DFT results

With DFT (PBEsol), we obtain for VIr2 (001) (I41/amd, tetragonal) (t_film = 5.8 Å) a work function of 5.15 eV.